Formula & Symmetry & experiment & Theory & Formation energy [eV per atom] \\
\hline
monoclinic TiTaMo & #12 & - & r2SCAN meta-GGA & -0.1 \\
rhombohedral CdGaSbTe & #160 & - & r²SCAN+rVV10 & -0.3 \\
monoclinic Bi$_{5}$Fe$_{2}$O$_{12}$ & #12 & - & r²SCAN+U & -1.3 \\
Al2Zr5N3 & R-3m & - & r2SCAN meta-GGA & -1.3 \\
cubic NaBaCoH$_{6}$ & #216 & - & r2SCAN meta-GGA & -0.5 \\
SrSiF6 & Fm-3m & - & r2SCAN meta-GGA & -3.8 \\
hexagonal HfZr$_{2}$ & #191 & - & r2SCAN meta-GGA & 0.0 \\
cryolite-type Na$_{3}$CrF$_{6}$ & - & - & r²SCAN+U & -3.1 \\
tetragonal Fe$_{2}$CoAl$_{4}$ & #139 & - & r2SCAN meta-GGA & -0.3 \\
Zr3SnO8 & P-43m & - & r2SCAN meta-GGA & -3.2 \\
orthorhombic ScInTe$_{3}$ & #36 & - & r2SCAN meta-GGA & -0.9 \\
rhombohedral Sr$_{4}$NiRe$_{2}$O$_{12}$ & #166 & - & r2SCAN meta-GGA & -2.5 \\
Ag2HgSiS4 & I-42m & - & r2SCAN meta-GGA & -0.4 \\
rhombohedral Al$_{3}$Se & #166 & - & r²SCAN+rVV10 & -0.1 \\
Cs2O & R-3m & formation enthalpy = -82.1 kcal/mol (298 K) & HSE06 hybrid DFT & -0.9 \\
orthorhombic CsAuTe & #51 & - & r²SCAN+rVV10 & -0.8 \\
trigonal Na$_{3}$InCl$_{6}$ & #163 & - & r²SCAN+rVV10 & -1.9 \\
orthorhombic ScTi$_{2}$N$_{3}$ & #71 & - & r2SCAN meta-GGA & -2.0 \\
YMoO3 & Pnma & - & r²SCAN+U+rVV10 & -3.0 \\
monoclinic K$_{2}$Ti$_{2}$O$_{5}$ & #12 & - & r2SCAN meta-GGA & -2.9 \\
tetragonal BaMg$_{2}$RhH$_{8}$ & #131 & - & r2SCAN meta-GGA & -0.5 \\
orthorhombic Ba$_{2}$CuS$_{3}$ & #71 & - & r2SCAN meta-GGA & -1.7 \\
SrRh2 & Fd-3m & - & r2SCAN meta-GGA & -0.3 \\
tetragonal FeNi$_{4}$Zn$_{3}$ & #123 & - & r2SCAN meta-GGA & -0.2 \\
monoclinic Ag$_{2}$HgGeSe$_{2}$S$_{2}$ & #5 & - & r2SCAN meta-GGA & -0.3 \\
cubic Cu$_{3}$TaTe$_{4}$ & #215 & - & r²SCAN+rVV10 & -0.3 \\
Sr3SiO5 & I4/mcm & - & r2SCAN meta-GGA & -3.2 \\
La2PbH2 & I4/mmm & - & r2SCAN meta-GGA & -0.8 \\
orthorhombic Sr$_{3}$TeO$_{4}$Br$_{2}$ & #38 & - & r2SCAN meta-GGA & -2.5 \\
monoclinic Nb$_{2}$TeSe$_{2}$ & #11 & - & r2SCAN meta-GGA & -0.9 \\
trigonal BaSrCa$_{2}$Si$_{2}$O$_{8}$ & #147 & - & r2SCAN meta-GGA & -3.2 \\
cubic CaCu$_{3}$Pt$_{4}$O$_{12}$ & #204 & - & r2SCAN meta-GGA & -0.9 \\